When Fe3GaTi2 in P6_3/mmc, No. 194 is calculated with DFT-PBE (remark: doubtful), the ΔHf is -0.38 eV per atom.
When Si5Ge3Sn2 in Imm2 is calculated with DFT (r2SCAN) (remark: doubtful: it includes the strain energy of another functional's geometry), the ΔHf is 0.10 eV per atom.